First-principles data

Task: estimate the r2SCAN result for Y₂RuGa₃ (space group P6₃/mmc, hexagonal) (remark: metallic, and in good metals electrons carry most of the heat).
Answer: bulk over shear modulus 1.71, longitudinal sound speed 5.12 km/s, transverse sound speed 2.94 km/s, mean sound speed 3.26 km/s, Debye temperature 367 K and minimum lattice thermal conductivity 0.87 W/(m K)

Task: estimate the r2SCAN result for Sr₂PtSn₆ (space group P3̄m1, trigonal) (remark: metallic, and in good metals electrons carry most of the heat).
Answer: bulk over shear modulus 2.31, longitudinal sound speed 3.31 km/s, transverse sound speed 1.73 km/s, mean sound speed 1.94 km/s, Debye temperature 193 K and minimum lattice thermal conductivity 0.42 W/(m K)

Task: estimate the r2SCAN result for Na₂In(CO₃)(PO₄) (space group P2₁/m, monoclinic).
Answer: bulk over shear modulus 2.41, longitudinal sound speed 4.66 km/s, transverse sound speed 2.41 km/s, mean sound speed 2.70 km/s, Debye temperature 339 K and minimum lattice thermal conductivity 0.94 W/(m K)

Task: estimate the r2SCAN result for K3Ti(O2)2F3 (space group Cmcm).
Answer: bulk over shear modulus 2.08, longitudinal sound speed 4.84 km/s, transverse sound speed 2.62 km/s, mean sound speed 2.92 km/s, Debye temperature 350 K and minimum lattice thermal conductivity 0.91 W/(m K)

Q: What does r2SCAN give for AgIrF6 (space group R-3)?
A: The bulk over shear modulus is 2.53, the longitudinal sound speed is 2.26 km/s, the transverse sound speed is 1.15 km/s, the mean sound speed is 1.29 km/s, the Debye temperature is 157 K and the minimum lattice thermal conductivity is 0.43 W/(m K).

Task: estimate the r²SCAN+rVV10 result for C₁₀H₈Br₂CdCl₂N₂ (space group P2₁/c, monoclinic).
Answer: bulk over shear modulus 2.90, longitudinal sound speed 3.03 km/s, transverse sound speed 1.47 km/s, mean sound speed 1.66 km/s, Debye temperature 211 K and minimum lattice thermal conductivity 0.61 W/(m K)

Q: What does r²SCAN+U give for AgMn₃O₈ (space group C2/m, monoclinic)?
A: The bulk over shear modulus is 2.13, the longitudinal sound speed is 4.93 km/s, the transverse sound speed is 2.65 km/s, the mean sound speed is 2.96 km/s, the Debye temperature is 380 K and the minimum lattice thermal conductivity is 1.1 W/(m K).

Task: estimate the r²SCAN+rVV10 result for C₆H₁₆Br₄N₂Pb (space group P2₁/c, monoclinic).
Answer: bulk over shear modulus 3.86, longitudinal sound speed 2.62 km/s, transverse sound speed 1.15 km/s, mean sound speed 1.30 km/s, Debye temperature 164 K and minimum lattice thermal conductivity 0.49 W/(m K)

Q: What does r²SCAN+rVV10 give for C₁₂H₁₀BrNO (space group P1̄, triclinic)?
A: The bulk over shear modulus is 2.74, the longitudinal sound speed is 3.29 km/s, the transverse sound speed is 1.63 km/s, the mean sound speed is 1.83 km/s, the Debye temperature is 249 K and the minimum lattice thermal conductivity is 0.76 W/(m K).

Task: estimate the r²SCAN+rVV10 result for Sr3YSe4 (space group Cmmm) (remark: metallic, and in good metals electrons carry most of the heat).
Answer: bulk over shear modulus 1.55, longitudinal sound speed 4.58 km/s, transverse sound speed 2.70 km/s, mean sound speed 2.99 km/s, Debye temperature 292 K and minimum lattice thermal conductivity 0.60 W/(m K)

Task: estimate the r2SCAN result for Sr₄Zn₃In (space group Pmm2, orthorhombic) (remark: metallic, and in good metals electrons carry most of the heat).
Answer: bulk over shear modulus 2.45, longitudinal sound speed 3.13 km/s, transverse sound speed 1.61 km/s, mean sound speed 1.80 km/s, Debye temperature 168 K and minimum lattice thermal conductivity 0.35 W/(m K)

Q: What does r2SCAN give for Y₄AlSi₃ (space group Pmm2, orthorhombic) (remark: metallic, and in good metals electrons carry most of the heat)?
A: The bulk over shear modulus is 1.36, the longitudinal sound speed is 6.29 km/s, the transverse sound speed is 3.83 km/s, the mean sound speed is 4.23 km/s, the Debye temperature is 446 K and the minimum lattice thermal conductivity is 0.97 W/(m K).